{"formula": "Y3Zr", "sg": "Pm-3m", "xc": "LDA", "density of states within about 0.2 eV of the Fermi level [states/eV per atom]": 1.220, "mean Fermi velocity [10⁵ m/s]": 3.352}
{"formula": "LiCu2Si", "sg": "Fm-3m", "case": "pressurized to 15 GPa", "xc": "WC", "density of states within about 0.2 eV of the Fermi level [states/eV per atom]": 0.203, "mean Fermi velocity [10⁵ m/s]": 11.16}
{"formula": "ScZrNi4Ga2", "sg": "P-6m2", "xc": "r2SCAN", "density of states within about 0.2 eV of the Fermi level [states/eV per atom]": 0.676}
{"formula": "Sc2TaPt3", "sg": "Immm", "xc": "r2SCAN+SOC", "density of states within about 0.2 eV of the Fermi level [states/eV per atom]": 0.493}
{"formula": "SrAg2Sn2", "sg": "I4/mmm", "xc": "WC", "density of states within about 0.2 eV of the Fermi level [states/eV per atom]": 0.343}
{"formula": "W2TaNbC4", "sg": "Pmmm", "xc": "BEEF-vdW", "density of states within about 0.2 eV of the Fermi level [states/eV per atom]": 0.426}
{"formula": "AgZrZn2", "sg": "Amm2", "case": "lattice parameters set to MgZrZn2 values", "xc": "HSEsol", "density of states within about 0.2 eV of the Fermi level [states/eV per atom]": 0.477, "mean Fermi velocity [10⁵ m/s]": 4.683}
{"formula": "LaIrAs", "sg": "I41md", "case": "biaxially strained by -1% in the (100) plane", "xc": "HSE06", "density of states within about 0.2 eV of the Fermi level [states/eV per atom]": 0.421, "energy relative to the unstrained cell [meV/atom]": 1.208, "mean in-plane stress, positive in tension [GPa]": -1.321}
{"formula": "SnSi5", "sg": "P3m1", "case": "lattice parameters set to GeSi5 values", "xc": "PBEsol", "density of states within about 0.2 eV of the Fermi level [states/eV per atom]": 0.122}
{"formula": "RbLiZnF6", "sg": "P312", "xc": "r2SCAN+SOC", "remark": "doubtful: a missing or small moment may come from starting with too little spin, or none", "density of states within about 0.2 eV of the Fermi level [states/eV per atom]": 1.140}
{"formula": "MnIr2Ga", "sg": "P4/mmm", "xc": "r2SCAN+rVV10", "density of states within about 0.2 eV of the Fermi level [states/eV per atom]": 0.487, "spin polarisation near the Fermi level [%]": 82.07, "largest spin moment on one atom [μB]": 3.713}
{"formula": "Mo2Pt3Ag3", "sg": "Amm2", "xc": "BLYP", "density of states within about 0.2 eV of the Fermi level [states/eV per atom]": 1.102}
{"formula": "AuZn", "sg": "Pnma", "xc": "PBEsol", "density of states within about 0.2 eV of the Fermi level [states/eV per atom]": 0.286}
{"formula": "NbPdAl", "sg": "I4mm", "xc": "r2SCAN", "density of states within about 0.2 eV of the Fermi level [states/eV per atom]": 0.324, "mean Fermi velocity [10⁵ m/s]": 5.285, "Drude plasma energy (mean over directions) [eV]": 4.229, "Drude plasma energy (in the basal plane) [eV]": 4.499, "Drude plasma energy (along c) [eV]": 3.628, "resistivity times mean free path, ρλ (mean over directions) [10⁻¹⁶ Ω m²]": 16.81}
{"formula": "YCoAl2", "sg": "Cmcm", "case": "+1% uniaxial strain along [100]", "xc": "r2SCAN", "density of states within about 0.2 eV of the Fermi level [states/eV per atom]": 0.725, "energy relative to the unstrained cell [meV/atom]": 0.728, "uniaxial stress, positive in tension [GPa]": 1.230}
{"formula": "Mo2Ge", "sg": "P-3m1", "xc": "vdW-DF2", "density of states within about 0.2 eV of the Fermi level [states/eV per atom]": 0.884, "mean Fermi velocity [10⁵ m/s]": 5.097}
{"formula": "Ca2RhNiZn", "sg": "Imm2", "case": "pressurized to 6 GPa", "xc": "HISS", "density of states within about 0.2 eV of the Fermi level [states/eV per atom]": 0.285}
{"formula": "TiFeCoSi", "sg": "F-43m", "case": "-0.75% biaxial strain in the (001) plane", "xc": "r2SCAN", "density of states within about 0.2 eV of the Fermi level [states/eV per atom]": 0.407, "mean Fermi velocity [10⁵ m/s]": 2.727, "spin polarisation near the Fermi level [%]": 99.76, "largest spin moment on one atom [μB]": 0.747, "energy relative to the unstrained cell [meV/atom]": 1.298, "mean in-plane stress, positive in tension [GPa]": -2.340}
{"formula": "PtIn4", "sg": "Pm-3m", "xc": "LDA", "density of states within about 0.2 eV of the Fermi level [states/eV per atom]": 0.589}
{"formula": "PdAl3", "sg": "P21/m", "xc": "r2SCAN", "density of states within about 0.2 eV of the Fermi level [states/eV per atom]": 0.306}
{"formula": "Ag4RhNi", "sg": "I422", "xc": "optB86b-vdW", "density of states within about 0.2 eV of the Fermi level [states/eV per atom]": 0.660, "spin polarisation near the Fermi level [%]": -26.67, "largest spin moment on one atom [μB]": 0.585}
{"formula": "TaS2", "sg": "R-3m", "case": "-2.4% uniaxial strain parallel to [1-100]", "xc": "rVV10", "density of states within about 0.2 eV of the Fermi level [states/eV per atom]": 0.517, "mean Fermi velocity [10⁵ m/s]": 5.123, "energy relative to the unstrained cell [meV/atom]": 5.465, "uniaxial stress, positive in tension [GPa]": -3.651}
{"formula": "WMn2Si", "sg": "Fm-3m", "xc": "PBEsol+SOC", "density of states within about 0.2 eV of the Fermi level [states/eV per atom]": 0.429}
{"formula": "TiPtCu4", "sg": "F-43m", "xc": "LDA", "density of states within about 0.2 eV of the Fermi level [states/eV per atom]": 0.415}